First-principles data

compound  symmetry  system  theory  remark  result
NaYAs2O7  C2  -  mBEEF  -  formation energy -2.27 eV/atom
Cd3ZnSe4  P-43m  -  GGA-PBEsol  -  volume 26.6 Å³/atom
cubic Cu$_3$W  Pm$\bar{3}$m  -  r²SCAN  without LO-TO splitting  highest zone-center phonon 196 cm-1
orthorhombic elemental chlorine  Cmce  -  HSE06+D3  -  calculated smallest direct gap 4.358 eV
Ba2LaRuO6  R-3  +2% uniaxial strain along [11-20]  HISS  not the ground state; without LO-TO splitting  highest zone-center phonon 785 cm-1
Ti6TaMoGe4  C2/m  -  MACE-MPA-0 (machine-learned potential)  -  shear modulus (Hill average) 58.63 GPa; Young's modulus (Hill average) 156.0 GPa; highest zone-centre vibration of the computed cell 276.6 cm⁻¹; energy of mixing from Ti3MoGe2 and Ti3TaGe2 in the Cmmm structure 7.400 meV/atom; Poisson's ratio (Hill average) 0.330; longitudinal speed of sound in a polycrystal 5.556 km/s
tetragonal gadolinium oxide chloride  P4/nmm  -  SevenNet-0 (machine-learned potential)  -  lowest optical phonon at the zone centre (negative if imaginary) -180.4 cm⁻¹
cubic Y$_3$MgN  Pm$\bar{3}$m  using the MgSc$_3$N cell parameters  OFR2  -  density of states within about 0.2 eV of the Fermi level 0.761 states/eV per atom